{"compound": "Mg4TeSe3", "space_group": "R3m", "system": "(11-20) surface, 8.7 Å film", "method": "PBE", "EA [eV]": 3.49}
{"compound": "AuPS4", "space_group": "I-4", "system": "(100) surface, 16.4 Å film", "method": "vdW-DF-cx", "EA [eV]": 5.50}
{"compound": "β-Ga2Se3 (010)", "space_group": "Cc", "system": "5.8 Å film", "method": "PBE", "EA [eV]": 4.06}
{"compound": "wurtzite HgTe", "space_group": "P63mc", "system": "(10-10) surface, 15.9 Å film", "method": "HSE06", "EA [eV]": 4.55, "observed": "HgTe (F-43m): electron affinity = 5.5 eV"}
{"compound": "GeSiN2O (100)", "space_group": "P2_1", "system": "4.8 Å film", "method": "PBEsol", "EA [eV]": 4.25}
{"compound": "ordered Na0.5Li0.5VO3 (001)", "space_group": "C2/c", "system": "5.4 Å film", "method": "PBEsol", "EA [eV]": 3.95}
{"compound": "ilmenite-type LiAsO3", "space_group": "R-3", "system": "(11-20) surface, 7.2 Å film", "method": "LDA", "EA [eV]": 5.13}
{"compound": "2H-ZnSe (10-10)", "system": "3.5 Å film", "method": "HSE06@PBE", "EA [eV]": 3.28, "observed": "ZnSe (F-43m): electron affinity = 4.09 eV (approximate value)"}
{"compound": "SiO2", "space_group": "Pna21", "system": "(100) surface, 12.7 Å film", "method": "r²SCAN", "EA [eV]": 4.25, "observed": "SiO2 (amorphous): electron affinity = 0.9 eV (300 K, approximate)"}
{"compound": "rock-salt PbTe (001)", "space_group": "Fm-3m", "system": "12.9 Å film", "method": "PBEsol", "EA [eV]": 3.61, "observed": "PbTe (Fm-3m): electron affinity = 4.6 eV"}
{"compound": "SnSSe", "space_group": "P3m1", "system": "sheet, 4 layers", "method": "LDA", "remark": "doubtful", "EA [eV]": 5.78}
{"compound": "SnCdCl4", "system": "nanosheet", "method": "PBE", "EA [eV]": 3.80}
{"compound": "2H-AlP (10-10)", "system": "6.7 Å film", "method": "MS2", "EA [eV]": 3.79}
{"compound": "cotunnite-type CaH2", "space_group": "Pnma", "system": "(010) surface, 7.1 Å film", "method": "r²SCAN", "EA [eV]": 1.09}
{"compound": "ordered In0.2Ga0.8P (010)", "space_group": "Cm", "system": "5.8 Å film", "method": "optB88-vdW", "EA [eV]": 5.04}
{"compound": "ordered GaSe0.5S0.5", "system": "nanosheet", "method": "HSE06", "EA [eV]": 3.35}
{"compound": "c-BP (110)", "system": "11.2 Å film", "method": "r²SCAN", "EA [eV]": 5.25}
{"compound": "ordered Sb2Se1.5Te1.5", "space_group": "Pm", "system": "nanosheet, 2 layers", "method": "r²SCAN+D4", "remark": "doubtful", "EA [eV]": 4.78}
{"compound": "BiSbI6", "space_group": "P312", "system": "nanosheet, 2 layers", "method": "LDA", "EA [eV]": 4.33}
{"compound": "Be3MgO4 (010)", "space_group": "Cm", "system": "5.7 Å film", "method": "PBEsol+D3(BJ)", "EA [eV]": 1.75}
{"compound": "In2TeSe", "system": "sheet", "method": "r²SCAN", "remark": "doubtful", "EA [eV]": 4.07}
{"compound": "Ge2SiN4", "space_group": "P21/m", "system": "(010) surface, 7.6 Å film", "method": "HSE06@PBE", "EA [eV]": 4.59}
{"compound": "B2NP (11-20)", "space_group": "P3m1", "system": "10.1 Å film", "method": "HSE06", "EA [eV]": 3.68}
{"compound": "Mg3SSe2 (100)", "space_group": "I-4m2", "system": "4.1 Å film", "method": "HSE06@PBE", "EA [eV]": 2.71}
{"compound": "MoSeTe", "space_group": "Pmma", "system": "sheet, 1 layer", "method": "HSE06@PBE", "EA [eV]": 3.35}
{"compound": "Ta2O5 (010)", "space_group": "Cmmm", "system": "13.0 Å film", "method": "PBE", "EA [eV]": 4.72, "observed": "Ta2O5 (phase not stated): electron affinity = 3.2 eV"}
{"compound": "BAl2P2As", "space_group": "Imm2", "system": "(100) surface, 3.7 Å film", "method": "PBE+D3(BJ)", "EA [eV]": 3.86}
{"compound": "NbP (110)", "space_group": "I4_1md", "system": "8.3 Å film", "method": "SCAN", "EA [eV]": 3.91}
{"compound": "K4ZnAs2", "space_group": "R-3m", "system": "(11-20) surface, 11.4 Å film", "method": "PBEsol", "EA [eV]": 2.30}
{"compound": "ordered SnS0.75Se0.25", "space_group": "Pm", "system": "nanosheet, 1 layer", "method": "HSE06@PBE", "remark": "doubtful", "EA [eV]": 3.15}
{"compound": "Sb2SeTe2", "space_group": "Pm", "system": "nanosheet, 2 layers", "method": "PBE+D3(BJ)", "remark": "doubtful", "EA [eV]": 4.60}
{"compound": "diamond-cubic Ge (111)", "system": "10.0 Å film, hydrogen-capped", "method": "PBEsol", "EA [eV]": 4.23}